Compound; Symmetry; Case; Method; Remark; Result; observed
ordered Bi2Se0.5Te2.5; C2/m, monoclinic; -; hybrid DFT (HSE06); -; calculated smallest direct gap 0.395 eV; -
bismuth antimonate; Cmc2_1, orthorhombic; -; DFT-PBEsol; -; "shear modulus (Hill average) 62.26 GPa; Young's modulus (Hill average) 154.5 GPa; Poisson's ratio (Hill average) 0.241; longitudinal speed of sound in a polycrystal 4.718 km/s; transverse speed of sound in a polycrystal 2.756 km/s"; -
M-fergusonite lutetium niobate; -; ε_biax = +2% in the (001) plane; PET-MAD-S 1.6 (machine-learned potential); without LO-TO splitting; highest zone-center phonon 748 cm⁻¹; -
silicon carbide; P4_2/mnm, tetragonal; -; evGW0@r2SCAN; -; calculated band gap 3.1 eV; SiC (α, P63mc): band gap = 2.99 eV (300 K)
BaAs; P-6m2, hexagonal; -; SG4; -; bulk modulus 35 GPa; -
monoclinic arsenic(III) telluride; -; +2% biaxial (001) strain at constant perpendicular cell length; r2SCAN+D3(BJ); -; lowest optical phonon at the zone centre (negative if imaginary) 36.33 cm⁻¹; -
Pt3Si2; Cmcm, orthorhombic; -; r2SCAN-L; -; calculated band gap 0.0 eV; -
InAl2P3; P3m1, trigonal; external pressure of 2 GPa; DFT (r2SCAN); -; calculated smallest direct gap 2.559 eV; -
WMo2S5Te; P3m1, trigonal; ε_biax = +1% in the (0001) plane; rVV10; -; lowest optical phonon at the zone centre (negative if imaginary) 21.81 cm⁻¹; -
MgScAu2; P63/mmc; -; DFT (r2SCAN); -; formation energy -0.7 eV per atom; -
PdGaSn; F-43m, cubic; -; HSE03; -; "elastic constant C44 27.06 GPa; Poisson's ratio (Hill average) 0.377; longitudinal speed of sound in a polycrystal 3.871 km/s; transverse speed of sound in a polycrystal 1.719 km/s; elastic Debye temperature 212.5 K"; -
Hf2SnPbO8; C2; -; DFT (r2SCAN); -; "highest zone-centre vibration of the computed cell 705.2 cm⁻¹; energy of mixing from HfSnO4 and HfPbO4 in the C2/c structure 7.831 meV/atom"; -
lanthanum sesquitelluride; R-3c, rhombohedral; -; hybrid DFT (HSE06); doubtful: it includes the strain energy of another functional's geometry; formation energy -1.8 eV per atom; La2Te3 (I-43d): formation enthalpy = -724 kJ/mol, or -1.5 eV/atom (298 K)
CsKPdC2; P3m1; on the lattice of RbKPdC2; hybrid DFT (HSE06); -; calculated band gap 2.7 eV; -
ZrAlC2; P4/mmm; -; DFT (r2SCAN); -; "density of states within about 0.2 eV of the Fermi level 0.592 states/eV per atom; mean Fermi velocity 4.689 10⁵ m/s; shear modulus (Hill average) 108.6 GPa; Young's modulus (Hill average) 275.2 GPa; elastic constant C11 359.6 GPa; elastic constant C12 128.2 GPa"; -
Fe3PtPd2; Cmmm, orthorhombic; -; EAM (force field); -; volume 13 Å³ per atom; -
rocksalt tantalum monocarbide; Fm-3m, cubic; -; DFT (r2SCAN); without LO-TO splitting; highest zone-center phonon 541 cm⁻¹; -
ordered Sr2Sb0.5As0.5; Cmcm, orthorhombic; -; DFT (LDA); -; formation energy -0.9 eV per atom; -
DyYTi4Co4; Cmmm; -; MACE-MPA-0 (machine-learned potential); -; formation energy -0.3 eV per atom; -
Rb2GaH5; I4mm, tetragonal; -; HISS; without LO-TO splitting; highest zone-center phonon 1794 cm⁻¹; -
SnSi5; I-4m2, tetragonal; uniaxial strain ∥ [001]: +1.5%; WC; -; volume 23 Å³ per atom; -
YTi2; R-3m, rhombohedral; -; DFT (r2SCAN); -; "density 4.721 g/cm³; mean distance to the nearest neighbour 2.916 Å; lattice constant a 3.157 Å; lattice constant c 22.57 Å; mean distance from the Ti site to its 12 nearest neighbours 3.092 Å"; -
Al4PAs2Sb; P-42m, tetragonal; -; PET-OMAD-S (machine-learned potential); -; "elastic constant C44 45.57 GPa; Poisson's ratio (Hill average) 0.274; Vickers hardness (empirical estimate) 5.290 GPa; longitudinal speed of sound in a polycrystal 5.595 km/s; transverse speed of sound in a polycrystal 3.120 km/s; elastic Debye temperature 360.2 K"; -
antiperovskite La3AlC; -; -; DFT (r2SCAN); -; "lattice constant a 5.220 Å; density 5.321 g/cm³; mean distance to the nearest neighbour 2.826 Å; mean distance from La to its 2 nearest neighbours 2.610 Å"; -
BeSnPAs; I2_12_12_1, orthorhombic; -; hybrid DFT (HSE06); -; calculated band gap 1.4 eV; -
AgPt2Si; C2/m, monoclinic; -; MACE-MPA-0 (machine-learned potential); -; "shear modulus (Hill average) 25.82 GPa; Young's modulus (Hill average) 71.75 GPa; Poisson's ratio (Hill average) 0.389; longitudinal speed of sound in a polycrystal 3.230 km/s; transverse speed of sound in a polycrystal 1.375 km/s; elastic Debye temperature 183.7 K"; -
BaVO2H; P4/mmm, tetragonal; -; WC; -; calculated band gap 0.0 eV; -
BAl6N6As; R3m; -; hybrid DFT (HSE06); -; calculated band gap 0.0 eV; -
Li2Be2PAs; P-6m2; -; N12; -; bulk modulus 55 GPa; -
Al3As2Sb; Imm2, orthorhombic; -; DFT (r2SCAN); -; volume 25 Å³ per atom; -
Pt2Cu2AsPS4; Cm, monoclinic; -; DFT (r2SCAN); -; formation energy -0.5 eV per atom; -
ordered Ga0.8Al0.2N; I-4, tetragonal; -; rev-vdW-DF2; doubtful: it includes the strain energy of another functional's geometry; formation energy -0.8 eV per atom; -